| Compound | Symmetry | System | Method | Work of adhesion W_ad on Ti(0001) (r2SCAN) [J m-2] | W_ad/W_coh with Ti(0001) (r2SCAN) |
|---|---|---|---|---|---|
| Ti2GaN | P63/mmc | partner: Ti(0001), face: (0 0 1) | r²SCAN | 4.36 | 0.99 |